Simulation summary

Formula & Space group & Theory & Result \\
\hline
Li2InPS4 & I-42m & DFT (r2SCAN) & density 2.80 g/cm³; energy above competing phases 152 meV/atom; cohesive energy 3.43 eV/atom \\
half-Heusler LiBeAs & - & hybrid DFT (HSE06) & theoretical least direct gap 3.44 eV \\
orthorhombic NaLiCu2S2 & Pmc21 & DD-r2SCANH with spin-orbit coupling & theoretical band gap 2.6 eV \\
SrNd2Se4 & I-42d & DFT (PBE) & formation energy -1.9 eV/atom \\
tetragonal RbKMo2F6 & I422 & r2SCAN+U & density 3.82 g/cm³ \\
orthorhombic PdCl2 & Pnnm & DFT (PBE) & volume 32 Å³/atom \\
orthorhombic HfMnSi2 & Pbam & DFT (r2SCAN) & volume 14 Å³/atom \\
LiCu9Fe10O20 & P2/m & r2SCAN+U & formation energy -1.3 eV/atom \\